Computed values

H4GeNCl3 [R3], in the unit cell of H4SnNCl3 / r²SCAN+rVV10 / average nearest-neighbor distance 1.612 angstrom / mean distance d_avg of the 3 nearest atoms from the Ge site 2.362 angstrom
BAlN2 [Pca21], under biaxial strain of +3% in the (001) plane, other dimensions fixed / r2SCAN / average nearest-neighbor distance 1.696 angstrom / d_min(B–first shell) 1.613 angstrom / maximum distance from B to its first-shell neighbors 1.647 angstrom
PbZrO3 [Amm2], shear strain of +3% between the [100] and [010] directions / HSE06 / average nearest-neighbor distance 2.090 angstrom / d_min(Pb–first shell) 2.331 angstrom / maximum distance from Pb to its first-shell neighbors 2.668 angstrom
Ir2NiSn [P4/mmm], on the lattice of Co2NiSn / PBEsol / average nearest-neighbor distance 2.590 angstrom / mean distance d_avg of the 12 nearest atoms from the Ir site 2.598 angstrom
TaPd4 [I4/m], on the lattice of TaNi4 / r2SCAN / average nearest-neighbor distance 2.537 angstrom / mean distance d_avg of the 12 nearest atoms from the Pd site 2.553 angstrom
Zn2Pd6B [Fm-3m], in the unit cell of Mg2Pd6B / PBEsol / average nearest-neighbor distance 2.225 angstrom / mean distance d_avg of the 12 nearest atoms from the Zn site 2.832 angstrom
HNiS2 [Pmn21], in the unit cell of HRhS2 / r²SCAN+D3(BJ) / average nearest-neighbor distance 1.824 angstrom / mean distance d_avg of the 6 nearest atoms from the Ni site 2.319 angstrom
WNi2Si2 [I4/mmm], in the unit cell of NbNi2Si2 / r2SCAN / average nearest-neighbor distance 2.343 angstrom / mean distance d_avg of the 16 nearest atoms from the W site 2.923 angstrom
HfTi3CN2 [P1], uniaxial ε_[100] = -2.4%, ε⊥ = 0 / r2SCAN / average nearest-neighbor distance 2.082 angstrom / d_min(C–first shell) 2.074 angstrom / maximum distance from C to its first-shell neighbors 2.212 angstrom
ZrAg3 [Pm-3m], in the unit cell of VAg3 / r2SCAN / average nearest-neighbor distance 2.904 angstrom / mean distance d_avg of the 12 nearest atoms from the Zr site 2.904 angstrom
La2NTeF [C2/m], in the unit cell of La2NSeF / r2SCAN / average nearest-neighbor distance 2.540 angstrom / mean distance d_avg of the 5 nearest atoms from the Te site 3.260 angstrom
ZrTaV6 [Amm2], on the lattice of ZrTaNb6 / r2SCAN / average nearest-neighbor distance 2.598 angstrom / avg. 1NN shell distance (V site) 3.026 angstrom